DFT results

Crystal; Case; Method; Remark; Result
amorphous InGaZnO₄ with a surface OH concentration of 6.9 per nm²; "reaction O-AlMe(OiPr)* + H2O → O-Al(OH)(OiPr)* + CH4 (co-reactant's ligand exchange; following O-H* + AlMe2(OiPr) → O-AlMe(OiPr)* + CH4; the grafted Al is bonded to two O of the surface), 1.16 nm² supercell"; transition-state theory on ωB97M-V//r²SCAN+rVV10; "r2SCAN+rVV10 missed its lab check on barriers; one patch of a glass that a learned potential made"; "log10 of the reaction rate per free site in s⁻¹ from the gas at 1 Torr and 200 °C -3.9; log10 of the reaction rate per free site in s⁻¹ from the gas at 1 Torr and 300 °C -2.8; log10 of the reaction rate per free site in s⁻¹ from the gas at 1 Torr and 400 °C -2.1; log k (base 10, s⁻¹) referenced to the adsorbed state, T = 100 °C -5.4; log k (base 10, s⁻¹) referenced to the adsorbed state, T = 200 °C -1.7; log k (base 10, s⁻¹) referenced to the adsorbed state, T = 300 °C 0.8"
amorphous SiO₂ with 4.1 × 10¹⁴ Si-CH₃ groups/cm²; etch step (*O)3Si(CH3) + HCl(g) → (*O)3SiCl + CH4(g) (HCl replacing CH3), reaction site: Si, initial bonds to O: 1.61, 1.64 and 1.66 Å, to C: 1.84 Å, bond broken: 1.84 Å, cell area: 1.45 nm²; transition-state theory on HSE06-D3(BJ)//r²SCAN+rVV10 with a ωB97M-V cluster correction; "r2SCAN+rVV10 missed its lab check on barriers; may include the release of crowding strain; one patch of a glass that a learned potential made; one site of one small amorphous model"; "log10 of the reaction rate per free site in s⁻¹ from the gas phase at 1 Torr and 25 °C -31.7; log10 of the reaction rate per free site in s⁻¹ from the gas phase at 1 Torr and 250 °C -17.0; log10 of the reaction rate per free site in s⁻¹ from the gas phase at 1 Torr and 600 °C -9.0; decadic logarithm of the barrier-crossing rate constant in s⁻¹ from the adsorbed state at 25 °C -28.1; decadic logarithm of the barrier-crossing rate constant in s⁻¹ from the adsorbed state at 250 °C -11.0; decadic logarithm of the barrier-crossing rate constant in s⁻¹ from the adsorbed state at 600 °C -1.9"